Crystal  Symmetry  Case  Theory  Remark  Result
TaNi2Al5  I4/mmm, no. 139  -  MN15-L  -  density of states within about 0.4 eV of the Fermi level 0.285 states/eV per atom
Cu12As4PS15  Cm, no. 8  -  r²SCAN+SOC  -  density of states within about 0.4 eV of the Fermi level 0.255 states/eV per atom
Ca3Sc3ZnS8  R-3m, no. 166  Te replacing S (6-fold site), 1 in 16  r²SCAN+SOC  -  density of states within about 0.4 eV of the Fermi level 0.230 states/eV per atom
MgTiCu4In2  P4/mmm, no. 123  neutral In vacancy (site 1 of 2), 32-atom cell  r2SCAN meta-GGA  -  density of states within about 0.4 eV of the Fermi level 0.372 states/eV per atom
CaRuBi2O8  P2/m, no. 10  neutral Bi vacancy, 24-atom cell  r2SCAN meta-GGA  -  density of states within about 0.4 eV of the Fermi level 0.325 states/eV per atom
alpha-Ti  P63/mmc  Ru substituting for Ti, 1 in 36  GGA-PBEsol  -  density of states within about 0.4 eV of the Fermi level 1.335 states/eV per atom
WMo3P6As2  Cm, no. 8  neutral As-on-Mo antisite (site 3 of 3), 36-atom cell  GGA-PBEsol  -  density of states within about 0.4 eV of the Fermi level 0.239 states/eV per atom
PdPtNiTe6  P312, no. 149  -  HSE06 hybrid DFT  -  density of states within about 0.4 eV of the Fermi level 0.344 states/eV per atom
Y4AgZn  P4/mmm  neutral Y vacancy (next to 4 Zn), 24-atom cell  DFT-LDA  -  density of states within about 0.4 eV of the Fermi level 1.193 states/eV per atom
Sc3CoAg2  Cmmm, no. 65  -  TM  -  density of states within about 0.4 eV of the Fermi level 0.774 states/eV per atom
Nb3S4  P63/m, no. 176  Re replacing Nb, 1 in 12  GFN1-xTB (tight binding)  -  density of states within about 0.4 eV of the Fermi level 0.779 states/eV per atom
Ta2WN3  P3, no. 143  -  GGA-PBEsol  -  density of states within about 0.4 eV of the Fermi level 0.385 states/eV per atom
tetragonal Pt3Al  P4/mbm, no. 127  Bi replacing Al, 1 in 8  r²SCAN+SOC  -  density of states within about 0.4 eV of the Fermi level 0.490 states/eV per atom
Ti3VC2N2  P4/mmm, no. 123  W replacing vanadium, 1 in 4  r2SCAN meta-GGA  -  density of states within about 0.4 eV of the Fermi level 0.419 states/eV per atom
delta-MoN  P63mc, no. 186  -  r²SCAN+rVV10  -  density of states within about 0.4 eV of the Fermi level 0.363 states/eV per atom
LaPd6Bi  P4/mmm, no. 123  -  optPBE-vdW  -  density of states within about 0.4 eV of the Fermi level 0.392 states/eV per atom
Cu2AlS3  Cm  -  GGA-PBEsol  -  density of states within about 0.4 eV of the Fermi level 0.508 states/eV per atom
Ir3CuZn4  I4/mmm, no. 139  -  GGA-PBEsol  -  density of states within about 0.4 eV of the Fermi level 0.426 states/eV per atom; shear modulus (Hill average) 73.66 GPa; Young's modulus (Hill average) 197.7 GPa; elastic constant C11 349.3 GPa; elastic constant C12 90.35 GPa; elastic constant C13 185.5 GPa
TiVMo2O6  R3, no. 146  Hf replacing Ti, 1 in 4  GGA-PBEsol  doubtful  density of states within about 0.4 eV of the Fermi level 0.504 states/eV per atom; spin polarisation near the Fermi level -7.55 %; net spin moment of the cell 3.607 μB; largest spin moment on one atom 1.054 μB
Ru2GeSn  P4/mmm, no. 123  neutral Ru-on-Sn antisite, 32-atom cell  r2SCAN meta-GGA  -  density of states within about 0.4 eV of the Fermi level 0.438 states/eV per atom
TiAl2  Pmmn, no. 59  neutral Al-on-Ti antisite, 24-atom cell  DFT-LDA  -  density of states within about 0.4 eV of the Fermi level 0.677 states/eV per atom
WCrFeAl  F-43m, no. 216  Ga replacing Al, 1 in 8  BEEF-vdW  -  density of states within about 0.4 eV of the Fermi level 0.918 states/eV per atom; spin polarisation near the Fermi level -51.18 %; net spin moment of the cell 7.806 μB; largest spin moment on one atom 0.747 μB
LaAuGa2Al4  P4/mmm, no. 123  -  MS0  -  density of states within about 0.4 eV of the Fermi level 0.246 states/eV per atom
Sr2Cu2ScAlN2  Imma  -  r2SCAN meta-GGA  -  density of states within about 0.4 eV of the Fermi level 0.243 states/eV per atom; energy of mixing from SrCuAlN and SrCuScN in the P4/nmm structure -1.182 meV/atom
Mg3Pd  P63cm, no. 185  neutral Pd-on-Mg antisite (site 4 of 4), 24-atom cell  HSE06 hybrid DFT  -  density of states within about 0.4 eV of the Fermi level 0.364 states/eV per atom
HfNb2VO8  Cmmm, no. 65  P replacing O (next to 1 Hf and 2 Nb), 1 in 16  WC  -  density of states within about 0.4 eV of the Fermi level 0.357 states/eV per atom; spin polarisation near the Fermi level 80.41 %; net spin moment of the cell 4.996 μB; largest spin moment on one atom 2.024 μB
Ti3Ni4  R-3, no. 148  Zr replacing Ti, 1 in 12  HSEsol  -  density of states within about 0.4 eV of the Fermi level 0.487 states/eV per atom
SrCu2O3  Cmmm, no. 65  Lu replacing Sr, 1 in 6  r2SCAN meta-GGA  -  density of states within about 0.4 eV of the Fermi level 0.312 states/eV per atom
LiTl2TiCl6  R-3, no. 148  Pb replacing Tl, 1 in 8  r2SCAN meta-GGA  doubtful: the run may have ended in a false, metastable or unconverged electronic or spin state  density of states within about 0.4 eV of the Fermi level 0.225 states/eV per atom; spin polarisation near the Fermi level 99.82 %; largest spin moment on one atom 1.069 μB
Ca3Ni7B2  C2/m  Co substituting for Ni (12-fold site), 1 in 21  r2SCAN meta-GGA  -  density of states within about 0.4 eV of the Fermi level 0.470 states/eV per atom
cubic perovskite SrFeO3  Pm-3m  In substituting for Fe, 1 in 7  DFT-LDA  -  density of states within about 0.4 eV of the Fermi level 0.237 states/eV per atom; spin polarisation near the Fermi level -29.19 %; net spin moment of the cell 20.76 μB; largest spin moment on one atom 2.705 μB
HfZr4Se7Te3  P3m1  -  optB88-vdW  doubtful: the average over energy may be far from the value at the Fermi level itself, and can even change the other way  density of states within about 0.4 eV of the Fermi level 0.246 states/eV per atom